At the r2SCAN+rVV10 level, the reaction In-O + HF → In-F + H-O of one molecule with one In-O bond in a-InGaZnO₄ (at one 2.15 Å bond picked as typical, with the attacked In bonded to 5 O, and the leaving O to 1 Ga, 1 Zn and 2 In at angles of 105°, 106° and 120° to the bond) (remark: this method missed its lab check on reaction energies; a learned potential made the glass; other bonds change too; the search is unsure in glasses with a metal; the molecule falls apart with no barrier; the attacked bond doesn't fully break) shows a ΔrG at 25 °C and gas partial pressures of 1 bar each of 0.55 eV, a ΔrG at 400 °C and gas partial pressures of 1 bar each of 1.12 eV and a ΔrG at 900 °C and gas partial pressures of 1 bar each of 1.86 eV. At the r2SCAN+rVV10 level, the reaction Si-N + HCl → Si-Cl + H-N of one molecule with one Si-N bond in amorphous Si4O5N2 (at one 1.62 Å bond picked for a low transition state, with the attacked Si bonded to 4 N, and the leaving N to 2 Si at an angle of 142° to the bond) (remark: this method missed its lab check on reaction energies; a learned potential made the glass; the attacked bond doesn't fully break) shows a ΔrG at 25 °C and gas partial pressures of 1 bar each of -0.33 eV, a ΔrG at 400 °C and gas partial pressures of 1 bar each of 0.27 eV and a ΔrG at 900 °C and gas partial pressures of 1 bar each of 1.06 eV.